Simulation summary

underdense amorphous InGaZnO4 of density 4.75 g/cm³, O atom (bonded to 1 In, 1 Ga and 1 Zn at 1.80 to 2.10 Å), defect-free quenched configuration #2
functional: LAK on r²SCAN geometries
remark: such values missed their lab check; a learned potential made the glass
¹⁷O quadrupolar coupling constant C_Q: 3.21 MHz